{"compound": "rhombohedral Bi", "method": "r²SCAN+rVV10", "density [g/cm³]": 9.77, "cohesive energy [eV/atom]": 2.55, "states at Fermi level [per eV per atom]": 0.075, "measured": "density 9.78 g/cm³, cohesive energy 2.17 eV per atom (heat of sublimation)"}
{"compound": "intermetallic Li7Sr3", "space_group": "P4/mbm", "system": "without spin polarization", "method": "r²SCAN+rVV10", "density [g/cm³]": 1.62, "cohesive energy [eV/atom]": 1.71, "states at Fermi level [per eV per atom]": 0.659}